First-principles data

Ag5H2F12 in P21/c | r²SCAN | enthalpy of formation -1.38 eV per atom
Ca3GeN in Pm-3m, #221 | r2SCAN+rVV10 | calculated density 3.15 g/cm^3 | cohesive energy of the solid 4.00 eV per atom | Fermi-level density of states 0.59 per eV per atom